DFT results

Σ3 (111)[1-10] symmetric tilt CSL boundary in CsCl-type RuAl with Al substituted by Si, area per solute atom of 0.62 nm² | DFT (r2SCAN) (remark: not checked against measurements) | E_seg at the most stable segregation site, relative to a substitutional site in bulk RuAl (negative if bound): 0.06 eV
Ru in place of Al at the RuAl(110) / 3C-SiC(111) (Si-terminated) coincidence interface, one antisite atom per 1.64 nm², 13:20 coincidence of surface cells, 16.1° rotation, SiC strained by 0.8% and -1.3% | DFT-PBEsol (remark: not checked against measurements; an idealized interface, with no sites tried inside the SiC) | E_seg at the most stable segregation site, relative to a substitutional site in bulk RuAl (negative if bound): -0.86 eV
Ru occupying Al sites at the coincidence-lattice interface of RuAl(110) against N-terminated TiN(111), one antisite atom per 1.64 nm², 13:21 coincidence of surface cells, 11.3° rotation, TiN strained by 1.7% and -1.2% | DFT-PBEsol (remark: not checked against measurements; an idealized interface, with no sites tried inside the TiN) | E_seg at the most stable segregation site, relative to a substitutional site in bulk RuAl (negative if bound): -0.18 eV
Mn substituting for Ru at the metastable form of the coincidence interface of RuAl(110) with O-terminated α-quartz SiO2(0001), solute at the most open of the Ru sites, 1.26 nm² of interface per solute, matching 10:6 surface unit cells, rotated 0°, SiO2 at 1.1% and -1% strain | DFT (r2SCAN) (remark: not checked against measurements; an idealized interface, with no sites tried inside the SiO2; the partner has distorted; the clean interface may be only metastable; the host has moments that may be an artifact; the interface was relaxed in a higher electronic state) | E_seg vs. substitutional solute in bulk RuAl (E_seg < 0: segregation favored): -1.78 eV